- wurtzite GaN (P63mc), Mn on Ga's site next to a vacancy of N, charge -1, spin 2, about C1 symmetry: DD-PBE0 on HSE06 geometries (remark: may be spin-contaminated) N↑ − N↓ summed over all Ga atoms -0.25 electrons, N↑ − N↓ summed over all Mn atoms 4.21 electrons, N↑ − N↓ summed over all N atoms 0.04 electrons